Computed values

LAK with a full core hole on r2SCAN geometries gives an O atom (neighbours Ga at 1.84 Å (which has 4 O), Ga at 1.91 Å (5 O), Zn at 2.02 Å (5 O)) in non-crystalline InGaZnO4 formed by cooling at 270 kelvin per picosecond (pristine, quenched model 5, 1 eV broadening, energies calibrated against the measured ZnO peak) (remark: such values missed their lab check; a learned potential made the glass) an onset of the O K-edge absorption (where the cross-section reaches 0.25 Mb) of 532.18 eV, a centroid of the O K-edge absorption (over 528 to 548 eV) of 538.95 eV, a peak energy of the O K-edge absorption (1st of 3 peaks) of 534.3 eV, a peak energy of the O K-edge absorption (2nd of 3 peaks) of 537.9 eV and a peak energy of the O K-edge absorption (3rd of 3 peaks) of 545.5 eV.